First-principles data

Ta4N3 (I4/mmm), Li substituting for Ta (Li_{Ta}), vacancy-ordered rock-salt structure, the lowest of the inequivalent sites by r²SCAN → Bader charge of Li 0.89 e, magnetic moment of Li 0 μB, relaxation volume -2.6 Å³, shortest Li-N distance 2.15 Å
added Li atom in a-Ta50N32O18, relaxed from the largest voids, mean over sites by r²SCAN (remark: a learned potential made the glass) → Bader charge of Li (at the easiest hop's saddle) 0.88 e, Bader volume of Li (at the easiest hop's saddle) 3.0 Å³, magnetic moment of Li (at the easiest hop's saddle) 0 μB, distance from Li to its nearest atom (at the easiest hop's saddle) 1.80 Å
added Li atom in a-WSi2, relaxed from the largest voids, mean over sites by r²SCAN (remark: a learned potential made the glass) → Bader charge of Li (at rest) 0.84 e, Bader volume of Li (at rest) 2.9 Å³, magnetic moment of Li (at rest) 0 μB, distance from Li to its nearest atom (at rest) 2.40 Å
Ru2Al3 (I4/mmm), Li diffusion via vacancies, on Al's site, paired with a vacancy of Al by r²SCAN → Bader charge of Li (at the transition state) 0.83 e, magnetic moment of Li (at the transition state) 0 μB, relaxation volume (at the transition state) -8.0 Å³, shortest Li-Ru distance (at the transition state) 2.50 Å, shortest Li-Al distance (at the transition state) 2.52 Å
Mo2C (Pbcn), Li_{i} diffusion, axes a < c < b by r²SCAN → Bader charge of Li (in the lowest state) 0.76 e, magnetic moment of Li (in the lowest state) 0 μB, relaxation volume (in the lowest state) 7.5 Å³, shortest Li-C distance (in the lowest state) 2.24 Å, shortest Li-Mo distance (in the lowest state) 2.28 Å
NbSi2 (P6_222), Li substituting for Si (Li_{Si}) by r²SCAN → Bader charge of Li 0.82 e, magnetic moment of Li 0 μB, relaxation volume 2.3 Å³, shortest Li-Si distance 2.53 Å, shortest Li-Nb distance 2.68 Å
NiSi2 (Fm-3m), Li substituting for Si (Li_{Si}) by r²SCAN → Bader charge of Li 0.83 e, magnetic moment of Li 0 μB, relaxation volume -4.9 Å³, shortest Li-Ni distance 2.43 Å, shortest Li-Si distance 2.63 Å
Li_Ta in a-Ta50C25N25, mean over sites by r²SCAN (remark: a learned potential made the glass) → Bader charge of Li 0.86 e, Bader volume of Li 3.0 Å³, magnetic moment of Li 0 μB, distance from Li to its nearest atom 2.01 Å